{"formula": "hydrogen interstitial defect in a-In-Si-O, In/Si = 5/1", "case": "N = 155 atoms, sample 4", "xc": "r²SCAN + transition-state theory", "remark": "a learned potential made the glass; the activation energy is too high, to judge by measurements on In-Ga-Zn oxides", "Arrhenius activation energy of the defect diffusivity (q = +1, 100–400 °C) [eV]": 1.41, "log₁₀(D₀ / cm² s⁻¹) for charge state +1, 100–400 °C": -0.8}
{"formula": "H interstitial in amorphous In-Ga-Zn-O (In:Ga:Zn = 1:2:1)", "case": "N = 171 atoms, sample 6", "xc": "HSE06 + transition-state theory with r²SCAN prefactors", "remark": "a learned potential made the glass; the activation energy is too high, to judge by measurements", "Arrhenius activation energy of the defect diffusivity (q = +1, 100–400 °C) [eV]": 0.84, "log₁₀(D₀ / cm² s⁻¹) for charge state +1, 100–400 °C": -2.6}
{"formula": "interstitial H in amorphous In-W oxide (In:W = 5:1)", "case": "mean over samples", "xc": "HSE06 (relaxed in HSE06) + transition-state theory with r²SCAN prefactors", "remark": "a learned potential made the glass; the activation energy is too high, to judge by measurements on In-Ga-Zn oxides", "Arrhenius activation energy of the defect diffusivity (q = +1, 100–400 °C) [eV]": 1.31}
{"formula": "oxygen vacancy in amorphous In–Ga–Zn–O (In:Ga:Zn = 5:1:3)", "case": "N = 168 atoms, sample 2", "xc": "HSE06 (relaxed in HSE06) + transition-state theory with r²SCAN prefactors", "remark": "a learned potential made the glass; not checked against measurements; corrected for the glass's own relaxation", "Arrhenius activation energy of the defect diffusivity (q = +2, 100–400 °C) [eV]": 1.35, "log₁₀(D₀ / cm² s⁻¹) for charge state +2, 100–400 °C": -0.8}
{"formula": "H interstitial in amorphous In-Ga-Zn-O (In:Ga:Zn = 10:1:1)", "case": "N = 177 atoms, sample 2", "xc": "r²SCAN + transition-state theory", "remark": "a learned potential made the glass; the activation energy is too high, to judge by measurements", "Arrhenius activation energy of the defect diffusivity (q = +1, 100–400 °C) [eV]": 1.23, "log₁₀(D₀ / cm² s⁻¹) for charge state +1, 100–400 °C": -1.6}